* O_i near the amorphous SiO2/amorphous InGaZnO4 interface, model 2, 5.2 Å inside a-InGaZnO4 from interface 2, coordinated by 1 O (q = +2) or by 1 Si and 2 Zn (q = -2): HSE06 (remark: one site in one model; its depth differs with its charge; this method missed its lab check) isotropic O-17 hyperfine coupling of the atom with the most spin (charge state -1) -51.2 MHz
* amorphous Y2O3, one He atom, at one cell's lowest site, centred 2.43 Å from the nearest atom of the undisturbed glass, closest contact He to Y 2.46 Å: r2SCAN+rVV10 (remark: not checked against measurements; a learned potential made the glass) solution energy (from the free gas, negative if bound) 0.15 eV, zero-point correction to the solution energy 0.05 eV